Compound, Case, Functional, Remark, Result
"clean NiSi(010) (Pnma setting, b the shortest axis)", "surface Ni atom (bonded to 4 Si, and to P of the adsorbate; 0.2 Å above the adsorbate-free surface's top heavy atom) beside intact adsorbed PH3, coverage 0.89 per nm²", PBEsol ΔSCF on r2SCAN+rVV10 geometries, "its lab check passed, but had no case like this; the thin slab distorts; the surface is metastable, as it has a lower form; its calibration, in a metal, may not carry over; at best metastable, as a reacted form is lower", BE(Ni 2p3/2) relative to the Fermi edge with single-line experimental calibration 853.29 eV
clean (110) surface of NiAl, "surface Ni atom (bonded to 6 Al and 4 Ni, and to Cl of the adsorbate; 0.2 Å below the adsorbate-free surface's top heavy atom; one of 2 alike) beside reacted SnCl4 (split into Cl3Sn (on Al and Ni) and Cl (on Al and Ni)), coverage 1.08 per nm²", r2SCAN ΔSCF on r2SCAN+rVV10 geometries, "its lab check passed, but had no case like this; other products may be lower", BE(Ni 2p3/2) relative to the Fermi edge with single-line experimental calibration 852.45 eV; EB(Ni 2p3/2) − EB(substrate Ni 2p3/2) -0.42 eV; initial-state term of ΔEB(Ni 2p3/2) relative to the substrate line -0.41 eV; final-state relaxation term in BE(Ni 2p3/2) − BE(substrate Ni 2p3/2) -0.01 eV